First-principles data

TiRh2NiB (space group P4/mmm) / DFT (LDA) / net magnetization: 0.11 μ_B/atom
Rb2SeCl4IBr (space group I4mm) / rMGGAC / m_e*: 0.52 m₀